## TiHf2TaSi4 (Pmmm), +0.75% uniaxial strain along [100]
r²SCAN results
average volume per atom: 16.3 Å3/atom

## Lu4ScGa5 (P4/mmm)
PBEsol results
average volume per atom: 19.9 Å3/atom